DFT results

LiP₅ (Cmc2₁, #36) / r²SCAN / formation energy -0.21 eV per atom
praseodymium gallium garnet (Pr₃Ga₅O₁₂) / GGA-PBEsol / formation energy -2.52 eV per atom
CaN₈ (I4/mmm, #139) / r²SCAN / formation energy -0.19 eV per atom
Sc2HfO (P63/mmc) / r²SCAN / formation energy -1.58 eV per atom
Ta₂V₃Ga (Amm2, #38) / r²SCAN / formation energy -0.22 eV per atom
ZrCl4 (Cmmm) / r2SCAN+rVV10 / formation energy -2.09 eV per atom; vs measured: ZrCl4 (P2/c): formation enthalpy = -230 kcal/mol (298 K)
Rb₂(NO₂)Br (Amm2, #38) / r2SCAN+rVV10 / formation energy -1.34 eV per atom
Zr₂MoTc₃ (R3̄m, #166) / r²SCAN / formation energy -0.29 eV per atom
MgMoO4 (P-421m) / BEEF-vdW / formation energy -2.23 eV per atom; vs measured: MgMoO4 (C2/m): formation enthalpy = -329.9 kcal/mol, or -2.384 eV/atom (298 K)
ThAsF (P4/nmm) / r²SCAN / formation energy -2.65 eV per atom
TbRu₂Sb (Fm3̄m, #225) / r²SCAN / formation energy -0.47 eV per atom
BaAgSn (P6₃/mmc, #194) / r2SCAN+rVV10 / formation energy -0.52 eV per atom